First-principles data

Formula & Symmetry & Theory & Remark & Energy of mixing from HgSe and HgS in the P63mc structure [meV/atom] \\
\hline
Hg2SeS & Cm & HSE06 & doubtful: it includes the strain energy of another functional's geometry & 7.039 \\